First-principles data

[PET-OMat-S (machine-learned potential)] NiMnTe2 (space group R-3m, rhombohedral): formation enthalpy = 0.0 eV atom⁻¹
[PBE+U] Ni4MnVO8 (space group Imm2): formation enthalpy = -1.6 eV atom⁻¹
[DFT-PBE] Sn15CoRh7Sm5 (space group Pm, monoclinic): formation enthalpy = -0.6 eV atom⁻¹
[SevenNet-0+D3(BJ) (machine-learned potential)] tetragonal BaO2 (space group I4/mmm): formation enthalpy = -2.0 eV atom⁻¹; vs experiment: formation enthalpy -644 kJ/mol (tetragonal)
[DFT-PBEsol] ordered Na0.5Li0.5Ge (space group Imm2, orthorhombic): formation enthalpy = 0.1 eV atom⁻¹
[MACE-MPA-0 (machine-learned potential)] Ga3AlAg4O8 (space group P-3m1, trigonal): formation enthalpy = -1.5 eV atom⁻¹
[PET-OMat-S (machine-learned potential)] RuMoSiGe (space group Pmm2, orthorhombic): formation enthalpy = -0.2 eV atom⁻¹
[MACE-MPA-0 (machine-learned potential)] ordered W0.25Mo0.75Se2 (space group Imm2, orthorhombic) (remark: doubtful: it includes the strain energy of another functional's geometry): formation enthalpy = -0.6 eV atom⁻¹
[AM05] Si8C3Ge5 (space group Cm, monoclinic) (remark: doubtful: it includes the strain energy of another functional's geometry): formation enthalpy = 0.3 eV atom⁻¹
[WC] Pt3TaSe8 (space group P2/m, monoclinic) (remark: doubtful: it includes the strain energy of another functional's geometry): formation enthalpy = -0.4 eV atom⁻¹
[PET-OMat-S (machine-learned potential)] Ni2PdPtSi4 (space group Pm, monoclinic): formation enthalpy = -0.5 eV atom⁻¹
[DFT-PBEsol] TiNbCuAl5 (space group P4/mmm): formation enthalpy = -0.3 eV atom⁻¹